PBEsol ΔSCF on r2SCAN+rVV10 geometries predicts that a surface Ge atom (bonded to 3 Ge, and to Ga of the adsorbate; 0.2 Å below the adsorbate-free surface's top heavy atom) beside intact adsorbed GaMe3 on pristine p(2×2)-reconstructed Ge(100) with buckled dimers (areal coverage of 0.78 per square nanometer) (remark: its lab check passed, but had no case like this; a 3p hole stands in for the 3d one; at best metastable, as a reacted form is lower) has an E$_{B}$(Ge 3d5/2) (adsorbate-free surface E$_{vac}$ = 0, calibrated to one experimental line) of 33.40 eV and a binding energy offset of the germanium 3d5/2 photoemission peak from the substrate's own peak of -0.42 eV. rev-vdW-DF2 predicts that the band of the C-H stretch of CH3 bonded to C (the lower in wavenumber of 2 such; one mode per cell) at the reacting site before the step Et* + H* → C2H6 (earlier: C2H6 dissociates at a bond to H) on bare Mo(110) (1.1 nm² cell) (remark: not checked against measurements) has an absolute IR intensity A per cell (E-field perpendicular to the surface) of 7.6 km/mol. r2SCAN gives Ge substituting for Rh at the Σ5 (310)[001] symmetric tilt grain boundary in CsCl-type RhAl (most stable site, one solute atom per 0.84 nm²) a nearest Rh neighbor distance of the Ge solute of 2.39 angstrom, a nearest Al neighbor distance of the Ge solute of 2.64 angstrom, a q$_{Bader}$ of the Ge solute of -0.59 e and a Voronoi volume V$_{V}$ of solute Ge of 15.2 Å³. ωB97M-V//ωB97X-D3(BJ) gives the gas-phase dissociation NbCl4(OtBu)⁻ → NbCl4⁻ + OtBu (remark: not checked against measurements) a ΔE$_{diss}$(0 K) of 3.56 eV. HSE06 ΔSCF on r2SCAN+rVV10 geometries gives a C atom (in C2H5O; bonded to 2 H, O and C) of the adsorbed product of the step OH* + EtOH → OEt* + H2O on hydroxylated anatase TiO$_{2}$ (001) facet with 4.7 singly coordinated OH groups per nm² (areal coverage of 0.78 per square nanometer) (remark: not checked against measurements; the real surface's full reconstruction is left out; the product may have lower forms) a shift in C 1s binding energy relative to C bonded to 2 H, O and C in gas-phase ethanol of -0.61 eV. RPBE on r2SCAN geometries predicts that Cu$_{Al}$ in cubic AlOs in Pm$\bar{3}$m, cubic (remark: not checked against measurements) has a solution energy of Cu relative to bulk Cu and bulk Al of 2.02 eV. optB86b-vdW on r2SCAN geometries predicts that Au$_{Ta}$ in trigonal tantalum hemicarbide in P$\bar{3}$m1, trigonal (Δμ$_{i}$ ≤ 0 and vacancy E$_{f}$ ≥ 0 as the only bounds on the rich limits, no limits from other compounds) (remark: not checked against measurements) has an Au impurity formation energy in the Ta-rich limit, referenced to bulk Au of 3.38 eV and an Au impurity formation energy in the C-rich limit, referenced to bulk Au of 2.39 eV. r2SCAN+rVV10//rev-vdW-DF2 gives the reaction Ni(EtCp)2* → Ni(EtCp)* + (EtCp)* on Ni/Si-terminated NiSi(111) precovered with 2.6 H per nm² (1.54 nm² surface supercell) (remark: the same calculation in rev-vdW-DF2 missed its lab check on clean surfaces' barriers; DFT didn't follow the whole path) an activation barrier relative to the adsorbed reactant of 1.21 eV.